ThGeTe (I4/mmm, no. 139) by SevenNet-l3i5 (machine-learned potential) -> isotropic shear modulus μ (Hill approximation) 28.32 GPa, E_Hill 74.03 GPa, elastic constant C11 101.0 GPa, elastic constant C12 47.83 GPa, elastic constant C13 49.58 GPa, elastic constant C33 82.38 GPa
AuCuSn₂ (P-3m1, no. 164) by PET-OMat-S (machine-learned potential) -> V/N 21.6 A^3/atom
Hf₃ZrO₈ (Amm2, no. 38), Nb_Hf defect (site 2 of 2), on 1 of 6 sublattice sites by DFT (PBEsol) (remark: doubtful) -> max. atomic spin moment ms 0.725 μ_B
CdHgSTe (11-20) (R3m, no. 160), d_slab = 8.7 Å by HSE06 hybrid DFT -> EA 4.17 eV
PdPt3Se4S4 (P-1) by DFT (PBEsol) -> V/N 21.3 A^3/atom
NbMo2 (P-3m1), (0001) surface, 14.0 Å film by DFT (PBE) -> electron work function 3.90 eV
InBP₂ (11-20) (R3m, no. 160), d_slab = 3.6 Å by DFT-LDA -> EA 4.42 eV
distorted 1T-niobium ditelluride, V_Te⁰ defect (site 3 of 3), 27-atom cell, Nb-rich growth conditions by PET-OMAD-S (machine-learned potential) -> energy of formation 1.88 eV
GeSi₇ (Amm2, no. 38), Liᵢ⁰ defect, 32-atom cell, Si-rich growth conditions by DFT (PBE) (remark: doubtful: it includes the strain energy of another functional's geometry) -> energy of formation 0.29 eV
Zn₂SSe (P6₃mc, no. 186), Ga_Zn defect (next to 1 S and 3 Se), on 1 of 16 sublattice sites by r2SCAN meta-GGA (remark: doubtful: the moment doesn't fit the electron count, so bands are partly filled on this k-mesh) -> net spin magnetization integrated over the cell 0.668 μ_B, max. atomic spin moment ms 0.189 μ_B
ScNb (11-20) (P-6m2, no. 187), d_slab = 6.1 Å by MACE-MPA-0 (machine-learned potential) -> surface energy σ 1.22 J/m^2
Co (Fd-3m), (111) surface, 9.4 Å film by r2SCAN+rVV10 -> average DOS within approximately ±0.2 eV of the Fermi level 0.999 states/eV per atom, spin polarization near the Fermi level -71.02 %, max. atomic spin moment ms 2.069 μ_B
AlTaO₄ (aluminium tantalate) (C2/m, no. 12), (100) face, d_slab = 11.6 Å by DFT-LDA -> ionisation energy 7.84 eV
ScInAlN₃ (P3m1, no. 156), V_In⁰ defect, supercell of 24 atoms by revPBE (remark: doubtful: the moment doesn't fit the electron count, so bands are partly filled on this k-mesh) -> net spin magnetization integrated over the cell 1.142 μ_B, max. atomic spin moment ms 0.055 μ_B
W2SSe3 (P-6m2), I substituting for Se (site 3 of 3), 1 in 18 by r2SCAN+D3(BJ) (remark: doubtful: the moment doesn't fit the electron count, so bands are partly filled on this k-mesh) -> net spin magnetization integrated over the cell 0.625 μ_B, max. atomic spin moment ms 0.099 μ_B
In₃GaSe₄ (P2₁/m, no. 11) by PBE+D3(BJ) -> harmonic average of the effective mass of holes over crystal directions 0.131 m0